formula  space group  theory  result
Sc2MgPt  P4/mmm, no. 123  r²SCAN  resistivity times mean free path along worst axis 22.1 ×10⁻¹⁶ Ω m²
K6Si2O7  P2_1/c, no. 14  r²SCAN  nearest neighbours (Si–O) 1.62 Å; nearest neighbours (K–O) 2.63 Å